{"formula": "tetragonal zirconia", "experiment": "band gap = 5.8 eV (tetragonal)", "xc": "GW (G₀W₀@LDA)", "calculated band gap Eg [eV]": 5.7}
{"formula": "rock-salt LiCl", "sg": "Fm-3m", "experiment": "band gap = 9.5 eV (approximate, exciton absorption not clearly separated, optical absorption)", "xc": "HSE06@PBE", "calculated band gap Eg [eV]": 7.9}